Computed values

compound; symmetry; system; theory; remark; result; expt.
Y2Pd2Ga; P4/mbm; neutral Pd vacancy, 30-atom cell, from the pure elements; PBEsol; -; defect formation enthalpy ΔH_f 1.4 eV; -
Zr₄VIrGa₂; I4/mmm, No. 139; -; r2SCAN+rVV10; doubtful: it includes the strain energy of another functional's geometry; formation energy per atom -0.5 eV/atom; -
Zr₃HfO₈; Pmm2, No. 25; neutral missing O atom (site 1 of 6), 24-atom cell, μ_i = μ_i(pure element); PBEsol; doubtful; defect formation enthalpy ΔH_f 6.2 eV; -
NbMo₂Se₆; Cm, No. 8; ultrathin sheet, number of layers: 2; r2SCAN+D3(BJ); -; "average nearest-neighbor distance 2.536 Å; thickness between the outermost atoms 9.731 Å; average layer spacing d_avg 6.364 Å"; -
CuMo₇N₈; P3m1, No. 156; large pair separation; vdW-DF3-opt1; -; electronic DOS in a window of about ±0.4 eV centered on the Fermi energy 0.449 states/eV per atom; -
ZrPtSSe₃; Pm, No. 6; -; rVV10; without LO-TO splitting; highest-frequency Γ mode without LO–TO splitting 365 cm⁻¹; -
Sr₃PdP₄; Immm, No. 71; Na-on-Sr substitution (8-fold site), 1/12 substitution; optB88-vdW; doubtful: it includes the strain energy of another functional's geometry; energy of substitution 2.1 eV; -
Mn₂Co₃Ni₃; P4mm, No. 99; -; HSE06; -; largest local spin magnetic moment μ_spin 3.872 μB; -
La2CuAl6Si4; R-3m; Sr substituting for La, 1 in 8; r2SCAN+SOC; -; electronic DOS in a window of about ±0.4 eV centered on the Fermi energy 0.251 states/eV per atom; -
MgHfPtZn; F4̄3m, No. 216; (110) surface plane, 9.1 Å thick layer; r2SCAN; -; "average nearest-neighbor distance 2.705 Å; film thickness t from the outermost nuclear positions 7.141 Å; minimum interatomic distance 2.611 Å"; -
Al2PBi; I-42d; C substituting for P, 1 in 8; r2SCAN; -; energy of substitution 2.2 eV; -
YPt2Pd; P4/mmm; neutral Y vacancy, 32-atom cell, from the pure elements; HSE06; doubtful: it includes the strain energy of another functional's geometry; defect formation enthalpy ΔH_f 6.4 eV; -
chalcopyrite CuBS₂; -; Mn-on-Cu substitution, 1/8 substitution; r2SCAN; -; energy of substitution 0.7 eV; -
Hf₅Co₂Sb; Fmmm, No. 69; Zr-on-Hf substitution (3-fold site), 1/20 substitution; PBEsol; doubtful: it relaxed to a cell whose proportions differ from the given one's by over 8%; energy of substitution -0.1 eV; -
SiC; R3m; sheet, 1 layer; rVV10; -; conduction band minimum below the vacuum level 2.5 eV; SiC (6H, P63mc): electron affinity = 3.3 eV
Sn4SeTe3; P2/c; (110) surface, 11.1 Å film; HLE17; -; conduction band minimum below the vacuum level 4.3 eV; -
Ni₆Co₂Cu₃Al; Immm, No. 71; -; r2SCAN; -; "electronic DOS in a window of about ±0.4 eV centered on the Fermi energy 0.764 states/eV per atom; DOS spin polarization near E_F -57.26 %; largest local spin magnetic moment μ_spin 1.932 μB"; -
Ti₃Co₂Cu; P3̄m1, No. 164; -; r2SCAN; -; "v_t (polycrystal) 3.252 km/s; Debye temperature derived from elastic moduli 451.7 K"; -
CuIn; P6/mmm; -; r2SCAN; -; formation energy per atom -0.1 eV/atom; -
GeSbTe₃; R3m, No. 160; ultrathin sheet, 1 monolayer; HSE06; -; calculated band gap 0.0 eV; -
USi3; Pm-3m; (111) surface, 11.5 Å film; HSE06; -; vacuum work function 3.7 eV; -
Ti₃Ru; Immm, No. 71; (010) surface plane, 8.9 Å thick layer; r2SCAN; -; electronic DOS in a window of about ±0.2 eV centered on the Fermi energy 1.067 states/eV per atom; -
AgGa₂AsSe₂; I4̄m2, No. 119; (100) surface plane, 8.0 Å thick layer; r2SCAN+D4; doubtful: the gap is so narrow that the bands may be crossed or inverted; calculated band gap 0.0 eV; -
Fe₃Co₅; I4/mmm, No. 139; -; PBEsol; -; net magnetic moment μ 1.9 μB per atom; -
PbCdSTe; R3m, No. 160; (112̄0) surface plane, 6.3 Å thick layer; PET-OMat-S (machine-learned potential); -; surface energy σ 0.1 J/m²; -
pyroxene-type BiGaO₃; -; (001) surface plane, 5.0 Å thick layer; HSE06; -; ionization energy 5.9 eV; -
RuNi₄Al₅; P4/mmm, No. 123; -; HSE06; -; electronic DOS in a window of about ±0.4 eV centered on the Fermi energy 0.296 states/eV per atom; -
TaCu₅; P4/mmm, No. 123; (101) surface plane, 5.2 Å thick layer; r2SCAN; -; electronic DOS in a window of about ±0.2 eV centered on the Fermi energy 0.699 states/eV per atom; -
Cs₂SnBr₄I₂; I4/mmm, No. 139; (100) surface plane, 15.9 Å thick layer; AM05; doubtful: it includes the strain energy of another functional's geometry; surface energy σ 0.1 J/m²; -
CrTi₂NbN₄; P2/m, No. 10; -; r2SCAN; -; "electronic DOS in a window of about ±0.4 eV centered on the Fermi energy 0.470 states/eV per atom; DOS spin polarization near E_F 13.04 %; largest local spin magnetic moment μ_spin 2.529 μB"; -
ZrCo₂P₂; -; (100)-oriented film, ~7 Å thick, indexed on the ordered crystal's axes, outermost Co replaced by Mn; PBEsol; -; calculated band gap 0.0 eV; -
AgAuCuSn; -; (010)-oriented film, thickness ≈ 9 Å, indices referred to the ordered cell; HSE06; -; electronic DOS in a window of about ±0.2 eV centered on the Fermi energy 0.238 states/eV per atom; -